* metathesis reaction WO(CH3)Cl3 + Al(CH3)3 → WO(CH3)2Cl2 + Al(CH3)2Cl in the gas phase: PBE0-D3(BJ)//ωB97X-D3(BJ) (remark: not checked against measurements) reaction enthalpy at 298 K -56.5 kJ/mol